Compound  Space group  Functional  Mean interband ε2 from 800 to 2500 nm
CaCuAuSi2  I-4m2  r2SCAN  18
CFeMgSc₂  P4/mmm  r2SCAN  32
As₂C₂MnTi₃  P3m1  r2SCAN  35
TiWC  P21/c  r2SCAN  40
Au₅Pt  Cmmm  r2SCAN  22
PtAg4  C2/m  r2SCAN  23
Ag₂Al₆Cu  Immm  r2SCAN  15
Ba4Ga5  P63/mmc  r2SCAN  28
CFeNi₂Sc  P4/mmm  r2SCAN  25
Cu₉PdRh₂  P4/mmm  r2SCAN  34
NbSe₄Zr  C2/m  r²SCAN+rVV10  8.8
AgBaInSn₂  I-4m2  r2SCAN  29
Au₆Sc₂Zr  C2/m  r2SCAN  35
GaIrScTi  P4mm  r2SCAN  35
Mg₂NiRhSb₂  Ibam  r2SCAN  22
FePd (iron palladium)  Pmma  r2SCAN  24
Al₂GePd₈  Immm  r2SCAN  41
AsHfSe  Immm  r2SCAN  12
InIr₂Ta₂  P4/mbm  r2SCAN  33
Ag₃Au₈Zn₂  Cmmm  r2SCAN  42
As₃Bi  Pmm2  r²SCAN+rVV10  53
AgPd₇Sb₂  I4/mmm  r2SCAN  32
Pt₂Sb₃Sn  Pm  r2SCAN  19
Hf3NiBe2Al3  P-62m  r2SCAN  26